Calculated properties

- [1-10]-tilt symmetric (115) grain boundary in WSi2 (C11b structure): LAK + Landauer transport (remark: the same calculation in r2SCAN missed its lab check on pure metals' clean boundaries; sensitive to the cell, as the crystal has few channels) area-specific resistance 6.81 fΩ m², mean probability of electron backscattering at the interface 49.8 %, specific Landauer conductance (per unit area) 0.07306 ×10¹⁵ S/m²